Calculated properties

At the GW (G0W0 from PBE) level, marcasite-type FeSe2 (space group Pnnm) shows a calculated bandgap energy of 0.64 eV. Measurements on FeSe2 (Pnnm) find a band gap of 0.9 eV.
At the PBE0@PBE level, K2 O1 Se1 (space group No. 186) (-0.8% uniaxial strain along [0001]) shows a calculated bandgap energy of 2.98 eV.
According to LAK, Cu1 Ru1 Ti1 W1 (space group No. 99) has a calculated bandgap energy of 0.00 eV.
At the rev-vdW-DF2 level, W3MoS2Se6 (space group P3m1) (-1.2% uniaxial strain along [11-20]) shows a calculated bandgap energy of 0.61 eV.
According to HSE06@PBE, Mg3 O4 Zn1 (space group No. 123) (-3.6% uniaxial strain along [001], other dimensions held) has a calculated bandgap energy of 4.73 eV.
According to HSE06@PBE, Mo4S5Se3 (space group Cm) (-1.2% biaxial strain in the (100) plane) has a calculated bandgap energy of 1.19 eV.
At the GW (G0W0 from PBE) level, Hf1 O4 Ti1 (space group No. 115) (at 20 GPa) shows a calculated bandgap energy of 4.04 eV. As measured, Hf1 O4 Ti1 (orthorhombic, Pbcn) has an optical gap of 3.42 eV (film, annealed, indirect allowed transition, XPS Hf:Ti 0.38:0.62, optical absorption).
According to DFT-PBE, C3 Ta2 Zr1 (space group No. 11) has a calculated bandgap energy of 0.00 eV.